DFT results

formula	symmetry	system	functional	remark	diffusion activation energy Q of Sc in the c direction at 300 °C (net atomic transport, not tracer) [eV]	log10 D_Sc (cm²/s) at 100 °C, ∥ c, net transport, not tracer	log10 D_Sc (cm²/s) at 300 °C, ∥ c, net transport, not tracer	log10 D_Sc (cm²/s) at 400 °C, ∥ c, net transport, not tracer	frequency factor D0 for net transport of scandium along c, as distinct from tracer diffusion [cm²/s]	ΔV* for Sc diffusion ∥ c (net transport, not tracer) [atomic volumes]
orthorhombic scandium silicide ScSi	Cmcm	stoichiometric compound	r2SCAN + transition-state theory with r2SCAN vibrations	this method missed its lab check on diffusion in compounds; a lower path may exist	4.36	-59.3	-38.7	-33.0	0.4	1.23